DFT results

HSE12s predicts that TlSnSe3 in P-31m has a calculated energy gap of 0.0 eV. DD-PBE0 predicts that rhombohedral Mg₃Zn₄Se₇ in R3, #146 has a calculated energy gap of 3.1 eV. HSE06 hybrid DFT predicts that tetragonal CsMg₄P₃ in P4/mmm, #123 has a calculated energy gap of 2.1 eV. SCAN predicts that NbRuNiCu in Pmmm has a calculated energy gap of 0.0 eV. HSE06 hybrid DFT predicts that tetragonal BaAu₂BAs in I4mm, #107 has a calculated energy gap of 0.0 eV. HSE06 hybrid DFT predicts that cubic SrPt₄In in F4̄3m, #216 has a calculated energy gap of 0.0 eV. TM gives VRuGa in I4mm (remark: doubtful: the cell isn't fully relaxed) a calculated energy gap of 0.0 eV. RS-DDH gives CsLaS2O8 in P-3m1 a calculated energy gap of 9.1 eV. HSE06 hybrid DFT gives tetragonal Mg₂NiPd₃Al₂ in I4mm, #107 a calculated energy gap of 0.0 eV. WC predicts that monoclinic Li₂YRhO₄ in P2/m, #10 (in the unit cell of Li₂ScRhO₄) has a calculated energy gap of 1.4 eV. HSE06+D3(BJ) gives trigonal Pt₅Se₆Te₄ in P3m1, #156 (+2.25% strain along [112̄0], no Poisson relaxation) a calculated energy gap of 0.0 eV. DFT (PBEsol) gives orthorhombic Ba₄Se₃Te in Pmmm, #47 (in the unit cell of Pb₄Se₃Te) a calculated energy gap of 1.0 eV. Measurements on unstrained CoAl (Pm-3m) find a band gap of 0 eV (metallic, no gap). AM05 predicts that beta-CoAl (+1% (111) biaxial strain) has a calculated energy gap of 0.0 eV. r2SCAN meta-GGA gives HfTaGe in P4/nmm a calculated energy gap of 0.0 eV. rev-vdW-DF2 predicts that NbTiSiGe3 in C2 has a calculated energy gap of 0.0 eV. HSE06 hybrid DFT gives hexagonal FrScS₂ in P6₃/mmc, #194 (in the unit cell of FrScSe₂) a calculated energy gap of 2.7 eV. PBEsol+DMFT predicts that trigonal CaMgVI₆ in P312, #149 (+2% (0001) biaxial strain) has a calculated energy gap of 2.8 eV. B1WC predicts that tetragonal LuSi₂TaO₈ in I4̄m2, #119 (in the unit cell of LaSi₂TaO₈) has a calculated energy gap of 4.5 eV. r2SCAN meta-GGA gives cubic LiLuNiSn in F4̄3m, #216 a calculated energy gap of 0.5 eV. HSE06 hybrid DFT gives trigonal LaScNi₂Ga₂ in P3̄m1, #164 a calculated energy gap of 0.0 eV. B3PW91 predicts that trigonal BaSrCa₂O₂Te₂ in P3m1, #156 (under biaxial strain of +3.6% in the (0001) plane, other dimensions fixed) has a calculated energy gap of 3.3 eV. rSCAN predicts that cubic Cs₂SiH₆ in Fm3̄m, #225 has a calculated energy gap of 2.7 eV. HSE06 hybrid DFT predicts that wolframite-type InNbO₄ has a calculated energy gap of 4.9 eV. LDA+SOC predicts that trigonal TiSnSe₄ in P3̄m1, #164 has a calculated energy gap of 0.0 eV.